First-principles data

SevenNet-0 (machine-learned potential) run on La₂Pt₄Ga₃Si (P4̄m2), neutral La-on-Ga antisite (4-fold site), 30-atom supercell, referenced to the pure elements finished: ΔEf = 1.06 eV
LDA run on ScCu₄Al (F4̄3m), neutral N interstitial, 24-atom supercell, referenced to the pure elements (remark: doubtful: it includes the strain energy of another functional's geometry) finished: ΔEf = -0.52 eV
r²SCAN+SOC run on ordered TiTa₂.₅Nb₀.₅ (I4/mmm), neutral Ta vacancy (next to 8 Ta), 32-atom supercell, referenced to the pure elements finished: ΔEf = 2.69 eV
r2SCAN run on Cd₇ZnS₅Se₃ (P3m1), neutral Cd self-interstitial, 48-atom supercell, referenced to the pure elements finished: ΔEf = 2.14 eV
LDA run on Ga₈P₂As₃Sb₃ (P3m1), neutral Sb-on-As antisite (site 2 of 3), 48-atom supercell, referenced to the pure elements (remark: doubtful: it includes the strain energy of another functional's geometry) finished: ΔEf = 0.27 eV
HSE06 run on Ra₂MgMoO₆ (Fm3̄m), neutral Mo self-interstitial, 30-atom supercell, referenced to the pure elements (remark: doubtful: it includes the strain energy of another functional's geometry) finished: ΔEf = 7.38 eV
SG4 run on InAl₃P₂As₂ (P1), neutral Al vacancy (site 1 of 3), 32-atom supercell, referenced to the pure elements (remark: doubtful) finished: ΔEf = 3.01 eV
PET-OMAD-S (machine-learned potential) run on Ti₂Rh₉Cu (P4/mmm), neutral H interstitial, 48-atom supercell, referenced to the pure elements finished: ΔEf = -0.30 eV
PBEsol run on SnGe3Te4 (R3m), neutral Ge vacancy, 32-atom cell, from the pure elements finished: ΔEf = 0.54 eV
SevenNet-l3i5 (machine-learned potential) run on Co₂PdNiTe₆ (R3), neutral Te vacancy (site 2 of 2), 30-atom supercell, referenced to the pure elements finished: ΔEf = 1.28 eV
r2SCAN run on RbInBiH (R3m), neutral Bi-on-In antisite, 32-atom supercell, referenced to the pure elements (remark: doubtful) finished: ΔEf = 1.32 eV
r2SCAN run on Y₄CSn₂ (I4/mmm), neutral Y vacancy (10-fold site), 35-atom supercell, referenced to the pure elements finished: ΔEf = 3.79 eV
BEEF-vdW run on Mg₅Au₄Ge (P4/mmm), neutral Mg vacancy (site 3 of 3), 40-atom supercell, referenced to the pure elements (remark: doubtful: it includes the strain energy of another functional's geometry) finished: ΔEf = 0.80 eV
HSE06 run on Ba₂OsHO₆ (Cm), neutral O vacancy (site 5 of 5), 30-atom supercell, referenced to the pure elements (remark: not the ground state; doubtful: it includes the strain energy of another functional's geometry) finished: ΔEf = 1.32 eV
HSE06 run on HgZn₃S₂Se₂ (P3m1), neutral Se-on-S antisite (site 2 of 4), 48-atom supercell, referenced to the pure elements (remark: doubtful: it includes the strain energy of another functional's geometry) finished: ΔEf = 0.16 eV
MACE-MPA-0+D3(BJ) (machine-learned potential) run on ordered Cd₀.₂₅Zn₀.₇₅S (Cm), neutral S vacancy (site 1 of 4), 32-atom supercell, referenced to the pure elements finished: ΔEf = 3.49 eV
PBEsol run on HgZn5S4Te2 (R3), neutral Zn vacancy (site 1 of 3), 24-atom cell, from the pure elements finished: ΔEf = 2.67 eV
mBEEF run on ScCu₉Al₂ (C2/m), neutral Al-on-Cu antisite (7-fold site), 36-atom supercell, referenced to the pure elements (remark: doubtful: it includes the strain energy of another functional's geometry) finished: ΔEf = -0.73 eV
r2SCAN run on Sr₅Tl₃ (Fmmm), neutral Tl vacancy (site 1 of 3), 32-site supercell, μ_Tl at the Tl-rich limit finished: ΔEf = 1.43 eV
PET-MAD-S 1.6 (machine-learned potential) run on Fr₂NbSeBr₅ (I4mm), neutral Fr vacancy, 36-atom supercell, referenced to the pure elements finished: ΔEf = 3.96 eV
PET-MAD-S 1.6 (machine-learned potential) run on Pd9In2Sb (P4/mmm), neutral In-on-Pd antisite (site 4 of 4), 24-atom cell, from the pure elements finished: ΔEf = 0.01 eV
PET-OMat-S (machine-learned potential) run on YNiAl₄ (P2₁/m), neutral Y vacancy, 24-atom supercell, referenced to the pure elements finished: ΔEf = 3.28 eV
MACE-MPA-0 (machine-learned potential) run on UCu₂Si₂ (P4/nmm), neutral Si vacancy (5-fold site), 30-atom supercell, referenced to the pure elements finished: ΔEf = 1.92 eV
r2SCAN run on Hf₃Ti₂Ge₃ (P6₃/mcm), neutral Ge self-interstitial, 32-atom supercell, referenced to the pure elements finished: ΔEf = 0.45 eV